Calculated properties

We ran HSE06 on In5Al3Pt6Si (space group R3) and found that its computed band gap E_g is 0.00 eV.